Calculated properties

Formula & Space group & Method & Result \\
\hline
ordered Cu2Mo1.5W0.5O7 & P1 & r²SCAN & volumetric mass density 5.841 g/cm3; mean distance to the closest neighbouring atom 1.812 Å; length of lattice vector a 6.001 Å; unit cell dimension b 7.121 Å; lattice parameter c 7.385 Å; mean bond length at the Mo site for 4-fold coordination 1.843 Å \\
ordered Ta0.75Nb0.25W & I4mm & r²SCAN & volumetric mass density 16.86 g/cm3; mean distance to the closest neighbouring atom 2.772 Å; length of lattice vector a 4.542 Å; lattice parameter c 13.10 Å; mean bond length at the Nb site for 14-fold coordination 3.000 Å; mean bond length at the Ta site for 14-fold coordination 2.999 Å \\
Cu3SbTe4 & I-42m & GGA-PBEsol & volumetric mass density 6.275 g/cm3; mean distance to the closest neighbouring atom 2.573 Å; length of lattice vector a 6.031 Å; lattice parameter c 11.97 Å; mean bond length at the Te site for 4-fold coordination 2.613 Å \\
Co3Si3Ge & Cm & r²SCAN & volumetric mass density 6.239 g/cm3; mean distance to the closest neighbouring atom 2.299 Å; length of lattice vector a 10.88 Å; unit cell dimension b 3.608 Å; lattice parameter c 4.641 Å; conventional unit-cell parameter β 102.9 degrees \\
Cs2RuF2I4 & I4/mmm & HSE & volumetric mass density 4.067 g/cm3; mean distance to the closest neighbouring atom 2.722 Å; length of lattice vector a 8.296 Å; lattice parameter c 10.83 Å; average distance between each I atom and its closest neighbour 2.720 Å \\
Zn2SbPI2 & Pm & rev-vdW-DF2 & volumetric mass density 4.839 g/cm3; mean distance to the closest neighbouring atom 2.556 Å; mean bond length at the Sb site for 4-fold coordination 2.596 Å; mean bond length at the P site for 4-fold coordination 2.514 Å \\
W3SeO12 & C2 & r²SCAN & volumetric mass density 7.756 g/cm3; mean distance to the closest neighbouring atom 1.843 Å; length of lattice vector a 10.09 Å; unit cell dimension b 8.250 Å; lattice parameter c 4.816 Å; conventional unit-cell parameter β 118.5 degrees \\
Sn2ZrF8 & C2/m & rev-vdW-DF2 & volumetric mass density 4.180 g/cm3; mean distance to the closest neighbouring atom 2.076 Å; length of lattice vector a 10.24 Å; unit cell dimension b 7.655 Å; lattice parameter c 5.123 Å; conventional unit-cell parameter β 108.0 degrees \\
ordered CuGaTe1.5S0.5 & C2 & r²SCAN & volumetric mass density 5.677 g/cm3; mean distance to the closest neighbouring atom 2.414 Å; length of lattice vector a 12.95 Å; unit cell dimension b 5.865 Å; lattice parameter c 5.849 Å; conventional unit-cell parameter β 116.2 degrees \\
Cd2ZrScBi2 & P-4m2 & r²SCAN & volumetric mass density 8.361 g/cm3; mean distance to the closest neighbouring atom 3.034 Å; mean bond length at the Sc site for 12-fold coordination 3.173 Å; mean bond length at the Zr site for 12-fold coordination 3.173 Å \\
ordered Mo0.25W0.75Te2 & Pm & r2SCAN+D3(BJ) & volumetric mass density 8.874 g/cm3; mean distance to the closest neighbouring atom 2.740 Å; length of lattice vector a 6.280 Å; unit cell dimension b 3.499 Å; lattice parameter c 14.21 Å; conventional unit-cell parameter β 90.75 degrees \\
Ti2N2S & Cmc21 & r²SCAN & volumetric mass density 2.868 g/cm3; mean distance to the closest neighbouring atom 1.975 Å; length of lattice vector a 11.40 Å; unit cell dimension b 5.934 Å; lattice parameter c 5.332 Å; mean bond length at the S site for 2-fold coordination 2.288 Å \\